First-principles data

When the S_Si defect in Si (charge +1, spin 1/2, about C3v symmetry, nucleus: Si with 3 Si at 2.35 Å and 1 S at 2.45 Å, with the most spin, mean of 3 alike) is calculated with HSE06 hybrid DFT (remark: the isotropic part lacks core polarization), the isotropic HFCC of ²⁹Si is -27.5 MHz and the A_dip(²⁹Si) (A∥ = A_iso + 2A_dip) is -12.5 MHz.
When the V_Si-O_C associate in 4H-SiC (4H polytype, charge +1, spin 3/2, on the hexagonal site of C and the quasi-cubic site of Si, about Cs symmetry, nucleus: Si with 4 C at 1.83 to 1.89 Å, 1.83 Å from the atom with the most spin, mean of 2 alike) is calculated with DD-PBE0 on HSE06 geometries (remark: a state with opposed spins is lower; not HSE06's ground state; the isotropic part lacks core polarization), the isotropic HFCC of ²⁹Si is 10.3 MHz and the A_dip(²⁹Si) (A∥ = A_iso + 2A_dip) is 0.17 MHz.
When the Cᵢ defect in beta-Si₃N₄ [P6₃/m, No. 176] (charge 0, spin 1, about Cs symmetry, nucleus: Si with 4 N at 1.72 to 1.74 Å, 3.3 Å from the atom with the most spin, mean of 2 alike) is calculated with PBEsol on HSE06 geometries (remark: the isotropic part lacks core polarization), the isotropic HFCC of ²⁹Si is -3.81 MHz and the A_dip(²⁹Si) (A∥ = A_iso + 2A_dip) is -0.48 MHz.
We ran r²SCAN on HSE06 geometries on the V_Si defect in low quartz (SiO₂) (charge -1, spin 1/2, about C1 symmetry, nucleus: Si with 4 O at 1.61 to 1.64 Å, 1.64 Å from the atom with the most spin) (remark: this charge is never the stable one; the isotropic part lacks core polarization) and found that its isotropic HFCC of ²⁹Si is 39.4 MHz and its A_dip(²⁹Si) (A∥ = A_iso + 2A_dip) is -1.01 MHz.